DFT results

Crystal; Case; Theory; Remark; Result
gas-phase reaction SiHCl₃ + HN(CH₃)₂ → SiHCl₂N(CH₃)₂ + HCl; -; transition-state theory with Eckart tunneling on ωB97M-V//ωB97X-D3(BJ); this method missed its lab check on rates; "log10 P_rxn (per collision, T = 100 °C, high-pressure limit) -7.8; log10 P_rxn (per collision, T = 200 °C, high-pressure limit) -7.4; log10 P_rxn (per collision, T = 300 °C, high-pressure limit) -7.0; log10 P_rxn (per collision, T = 400 °C, high-pressure limit) -6.8"
gas-phase abstraction Ru(cymene)(chd) + H → Ru(cyclo[CH2CHCHCHCHCH])(cymene) + H2; chd: 1,3-cyclohexadiene, cymene: p-cymene; transition-state theory with Eckart tunneling on ωB97M-V//ωB97X-D3(BJ); not checked against measurements; "log10 P_rxn (per collision, T = 100 °C, high-pressure limit) -4.3; log10 P_rxn (per collision, T = 200 °C, high-pressure limit) -4.0; log10 P_rxn (per collision, T = 300 °C, high-pressure limit) -3.7; log10 P_rxn (per collision, T = 400 °C, high-pressure limit) -3.5"
protolytic cleavage of a ligand from TiF₄ by CH₃CH(CH₃)OH yielding Ti(CH₃CH(CH₃)O)F₃ and HF in the gas phase; -; transition-state theory with Eckart tunneling on ωB97M-V//ωB97X-D3(BJ); this method missed its lab check on rates; "log10 P_rxn (per collision, T = 100 °C, high-pressure limit) -7.4; log10 P_rxn (per collision, T = 200 °C, high-pressure limit) -7.0; log10 P_rxn (per collision, T = 300 °C, high-pressure limit) -6.8; log10 P_rxn (per collision, T = 400 °C, high-pressure limit) -6.6"
dried amorphous SiO2, with strained, exposed Si and 1.4 free OH per nm²; reaction MoOCl4 → MoOCl3* + Cl*, 1.45 nm² cell, gas at 10 Pa; transition-state theory on ωB97M-V//r²SCAN+rVV10; "r2SCAN+rVV10 missed its lab check on sticking probabilities; a higher saddle may lie on the way; an upper limit; no saddle was found; one patch of a glass that a learned potential made; the slab has a lower form"; log10 of the reactive uptake coefficient at 250 °C 0.0
clean (100)-oriented TiN surface; "reaction RuO4 → RuO3* + O* at a full inhibitor layer of pyrrole (bound by pyrrole → C4H4N* + ½ H2; 3.9 per nm²), less one molecule per cell,, 1.78 nm² cell, gas at 10 Pa"; transition-state theory on optB88-vdW//r²SCAN+rVV10; "not checked against measurements; an unconfirmed saddle; the inhibitors move aside, over an unknown barrier; with estimated vibrations"; log10 of the reactive uptake coefficient at 250 °C 0.0
the gas-phase abstraction NbBr5 + H → NbBr4 + HBr; -; transition-state theory with Eckart tunneling on ωB97M-V//ωB97X-D3(BJ); not checked against measurements; "log10 P_rxn (per collision, T = 100 °C, high-pressure limit) -2.7; log10 P_rxn (per collision, T = 200 °C, high-pressure limit) -2.4; log10 P_rxn (per collision, T = 300 °C, high-pressure limit) -2.2; log10 P_rxn (per collision, T = 400 °C, high-pressure limit) -2.0"
amorphous Al2O3 with 7.2 OH per nm²; "reaction [C6H6N]* + Mo(C6H6)2 → [C6H6N]Mo(C6H6)* + C6H6 at a full inhibitor layer of aniline (bound by aniline + OH* → C6H6N* + H2O; 4.5 per nm²), 1.11 nm² cell, gas at 10 Pa"; transition-state theory on HSE06-D3(BJ)//r²SCAN+rVV10; "not checked against measurements; a higher saddle may lie on the way; a structure isn't fully relaxed; from a constrained structure, not a true saddle; one patch of a glass that a learned potential made; the slab has a lower form; with estimated vibrations"; log10 of the reactive uptake coefficient at 250 °C -51.9
amorphous TiO2 with 4.1 OH per nm²; "reaction [C6H6N]* + Ti(NMe2)4 → NMe2* + [C6H6N]Ti(NMe2)3 (Ti(NMe2)4 = tetrakis(dimethylamido)titanium) at a full inhibitor layer of aniline (bound by aniline + OH* → C6H6N* + H2O; 2.7 per nm²), less one molecule per cell,, 1.46 nm² cell, gas at 10 Pa"; transition-state theory on HSE06-D3(BJ)//r²SCAN+rVV10; "not checked against measurements; no saddle was found; one patch of a glass that a learned potential made; the products lie above the transition state; with estimated vibrations"; log10 of the reactive uptake coefficient at 250 °C -2.1
pristine W(110); "reaction MoOCl4 → MoOCl3* + Cl* at a full inhibitor layer of bis(dimethylamino)dimethylsilane (bound by SiMe2(NMe2)2 → SiC4H12N* + C2H6N*; 1.3 per nm²), less one molecule per cell,, 1.48 nm² cell, gas at 10 Pa"; transition-state theory on optB88-vdW//r²SCAN+rVV10; "not checked against measurements; an upper limit; with estimated vibrations"; log10 of the reactive uptake coefficient at 400 °C 0.0
amorphous Si₃N₄ with 4.3 NH₂ and 4.3 NH per 100 Å² of surface; reaction RuO4 → RuO4* (in which the surface's Si-N bond parts), 1.16 nm² cell, gas at 10 Pa; transition-state theory on optB88-vdW//r²SCAN+rVV10; "r2SCAN+rVV10 missed its lab check on sticking probabilities; an unconfirmed saddle; its edge-sharing tetrahedra may be unusually reactive; one patch of a glass that a learned potential made; the slab has a lower form; with estimated vibrations"; log10 of the reactive uptake coefficient at 250 °C -7.3
gas-phase reaction Ru(cyclo[CHCHCHCHN])(EtCp) + Si(OH)4 → Ru(OSi(OH)3)(EtCp) + cyclo[CHCHCHCHNH]; "second reactant: a molecular model of a silanol, in a model with no Si-H; surface modeled: silica"; transition-state theory with Eckart tunneling on ωB97M-V//ωB97X-D3(BJ); not checked against measurements; "log10 P_rxn (per collision, T = 100 °C, high-pressure limit) -18.7; log10 P_rxn (per collision, T = 200 °C, high-pressure limit) -16.1; log10 P_rxn (per collision, T = 300 °C, high-pressure limit) -14.4; log10 P_rxn (per collision, T = 400 °C, high-pressure limit) -13.2"
gas-phase reaction between SiH₃CH₃ and OH yielding SiH₃CH₂ and H₂O by abstraction; -; transition-state theory with Eckart tunneling on ωB97M-V//ωB97X-D3(BJ); -; "log10 P_rxn (per collision, T = 100 °C, high-pressure limit) -3.3; log10 P_rxn (per collision, T = 200 °C, high-pressure limit) -3.2; log10 P_rxn (per collision, T = 300 °C, high-pressure limit) -3.0; log10 P_rxn (per collision, T = 400 °C, high-pressure limit) -2.9"
gas-phase formation of Rh(SiH₃)(PF₃)₂ and SiH₃Cl from RhCl(PF₃)₂ and Si₂H₆ by silylation; -; transition-state theory with Eckart tunneling on ωB97M-V//ωB97X-D3(BJ); "not checked against measurements; in ωB97M-V at 300 °C it's limited by collisions, so only an upper bound; a far lower saddle may exist; overstated, as the saddle lies below the reactants"; "log10 P_rxn (per collision, T = 100 °C, high-pressure limit) 0.0; log10 P_rxn (per collision, T = 200 °C, high-pressure limit) 0.0; log10 P_rxn (per collision, T = 300 °C, high-pressure limit) 0.0; log10 P_rxn (per collision, T = 400 °C, high-pressure limit) -0.1"
OH-terminated amorphous HfO₂ (6.7 OH nm⁻²); reaction OH* + Hthd → thd* + H2O (Hthd = 2,2,6,6-tetramethyl-3,5-heptanedione (enol)), 2.39 nm² cell, gas at 10 Pa; transition-state theory on rev-vdW-DF2//r²SCAN+rVV10; "this method missed its lab check on sticking probabilities; no saddle was found; one patch of a glass that a learned potential made; with estimated vibrations"; log10 of the reactive uptake coefficient at 250 °C -0.5
gas-phase reaction MoCl₄ + HI → MoCl₃I + HCl; -; transition-state theory with Eckart tunneling on ωB97M-V//ωB97X-D3(BJ); this method missed its lab check on rates; "log10 P_rxn (per collision, T = 100 °C, high-pressure limit) -11.7; log10 P_rxn (per collision, T = 200 °C, high-pressure limit) -9.9; log10 P_rxn (per collision, T = 300 °C, high-pressure limit) -8.7; log10 P_rxn (per collision, T = 400 °C, high-pressure limit) -7.8"
the gas-phase silylation WBr5 + Si2H6 → W(SiH3)Br4 + SiH3Br; -; transition-state theory with Eckart tunneling on ωB97M-V//ωB97X-D3(BJ); "not checked against measurements; strong spin-orbit coupling is left out"; "log10 P_rxn (per collision, T = 100 °C, high-pressure limit) -22.0; log10 P_rxn (per collision, T = 200 °C, high-pressure limit) -18.7; log10 P_rxn (per collision, T = 300 °C, high-pressure limit) -16.6; log10 P_rxn (per collision, T = 400 °C, high-pressure limit) -15.0"